Calculated properties

Substitutional Ge next to a H interstitial in Si (charge +1, nearly C3v symmetry, local vibrational mode: the only one, an asymmetric Si-H-Ge stretch) was studied in RPBE at r2SCAN's lattice (remark: the structure may be metastable in r2SCAN; rough, as the stretch pulls hard on its neighbours), where its harmonic wavenumber (64-site cell, one k-point) equals 2033 cm-1. The band of the O-H stretch of OH bonded to Si (3 modes per cell) at the reacting site before the step O-H* + HfCl4 → O-HfCl3* + HCl on low-cristobalite SiO$_2$(101) (single-silanol coverage: 4.9 nm⁻²) (lateral cell size 1.6 nm²) was studied in rev-vdW-DF2 (remark: such values missed their lab check in r2SCAN+rVV10), where its harmonic wavenumber (intensity-weighted mean) equals 3622 cm-1.